Simulation summary

Within DFT-r2SCAN, ZnO (P6_3mc, hexagonal) (wurtzite structure, under a constant hydrostatic tension of 2 GPa, in tension along [2-1-10], other stresses relaxed, stress and strain counted from the hydrostatic state) is found to have a deformation enthalpy at 15% elongation of 87.8 meV per atom, a deformation enthalpy at 17.5% elongation of 114.4 meV per atom, a deformation enthalpy at 18.2% elongation of 122.5 meV per atom and a deformation enthalpy at 20% elongation of 141.3 meV per atom.
Within DFT-r2SCAN, AlAs (F-43m, cubic) (under a constant hydrostatic pressure of 8 GPa, in shear on (111) along [11-2], other stresses relaxed, stress and strain counted from the hydrostatic state) is found to have a strain enthalpy ΔH at shear strain γ = 1.4% of 0.4 meV per atom, a strain enthalpy ΔH at shear strain γ = 3.5% of 2.7 meV per atom, a strain enthalpy ΔH at shear strain γ = 7% of 10.2 meV per atom, a strain enthalpy ΔH at shear strain γ = 10.5% of 21.8 meV per atom, a strain enthalpy ΔH at shear strain γ = 14% of 36.8 meV per atom and a strain enthalpy ΔH at shear strain γ = 17.5% of 54.4 meV per atom.